Simulation summary

| formula | symmetry | case | method | surface energy γ [J/m²] |
|---|---|---|---|---|
| Zr7Pt10 | Cmce | (101)-oriented surface | r2SCAN | 1.88 |
| BaRh2Sn2 | I4/mmm | (103)-oriented surface | PBEsol | 0.90 |
| Zn3BeSe4 | I-42m | (110) surface | r2SCAN | 0.45 |
| NbFeAl | Amm2 | (011) surface | r2SCAN | 2.43 |